a-In-Zn-O (cation ratio In:Zn = 2:1), O atom (bonded to 2 In and 2 Zn; 3.30 Å from the defect) at an O vacancy (charge 0; the missing O was bonded to 3 In; nearest metals In at 1.3 Å, In at 1.7 Å, In at 3.4 Å, Zn at 3.5 Å and In at 3.5 Å) / DFT-r2SCAN (remark: such values missed their lab check; a learned potential made the glass; the structure isn't a minimum in HSE06; it may ionize in a larger cell; includes a lasting rearrangement of the glass) / quadrupole coupling C_Q of ¹⁷O -2.33 MHz / field-gradient asymmetry η 0.16
diamond (carbon), substitutional S neighboring substitutional S, charge -2, Cs symmetry, atom: the defect's S, with 7 C and 1 S as neighbours / DFT-r2SCAN / single-atom (Einstein) wavenumber (stiffest axis, with all other atoms held) 774 cm-1 / single-atom (Einstein) wavenumber (middle axis, with all other atoms held) 618 cm-1 / single-atom (Einstein) wavenumber (softest axis, with all other atoms held) 594 cm-1 / single-atom (Einstein) wavenumber (stiffest axis, with all other atoms held, 96-site cell, one k-point) 784 cm-1
diamond cubic silicon, substitutional Zn neighboring a C interstitial defect, total magnetization (μB): 1 for q = +1, 0 for q = 0 / DD-r²SCAN (remark: it has rearranged away from the named sites; the same atoms are lower as another defect) / transition level above valence band (+1/0) 0.33 eV / transition level below conduction band (+1/0) 0.82 eV
iridium in #225, brittle cleavage on a (111) plane containing an interstitial boron layer, B in the uncleaved crystal, B areal density 3.91 nm⁻², i.e. 1 per 4 primitive 2D cells, uncharged cell, interlayer spacing 2.22 Å at the cut / DFT-r2SCAN / Bader charge of B 0.38 e / shortest B-Ir distance 2.058 Å
adsorbate-free Al(111), reaction Et* + H* → C2H6 (ligand's removal by adsorbed hydrogen; following C2H6 → Et* + H*), 1.10 nm² supercell / transition-state theory on RPBE//r²SCAN+rVV10 (remark: not checked against measurements) / log10 of the rate constant of crossing the barrier in s⁻¹ (100 °C) 1.9 / log10 of the rate constant of crossing the barrier in s⁻¹ (200 °C) 4.3 / log10 of the rate constant of crossing the barrier in s⁻¹ (300 °C) 5.9 / log10 of the rate constant of crossing the barrier in s⁻¹ (400 °C) 7.0
Ga vacancy close to the interface between an amorphous Al2O3 layer and the amorphous InGaZnO4 beneath it, at a depth of 2.2 Å in amorphous InGaZnO4 from interface 1 / TASK (remark: one site in one model; includes a wider rearrangement of the stack; the same calculation in HSE06 missed its lab check) / transition level above valence band of amorphous InGaZnO4 (+1/0) 1.25 eV
a-Ga-Zn-O (cation ratio Ga:Zn = 2:1), O atom (bonded to 3 Ga; 3.28 Å from the defect) at an O vacancy (charge +2; the missing O was bonded to 2 Ga and 1 Zn; nearest metals Zn at 2.2 Å, Ga at 2.9 Å, Ga at 3.4 Å, Ga at 3.4 Å and Zn at 3.4 Å) / HSE06 on r²SCAN geometries (remark: such values missed their lab check; a learned potential made the glass; includes a lasting rearrangement of the glass) / quadrupole coupling C_Q of ¹⁷O 6.51 MHz
isolated slab with 6 metal-atom layers built from bulk ferroelectric Pca21 Hf0.5Zr0.5O2 in the (001) orientation, polarization along c, alternating Hf and Zr planes, 1×2 surface cell, 2 × (OH⁻ on +P, H⁺ on −P), 1 Ba on Hf sites and 1 O vacancy per 53 Å² cell, dopants mid-film / PBEsol on r²SCAN+rVV10 geometries (remark: not checked against measurements; includes a rearrangement of a face; sensitive to the arrangement of H; its sign can depend on which middle layer the dopants took) / change on doping in the vacuum-level step (polarization's positive face minus polarization's negative face) -0.40 eV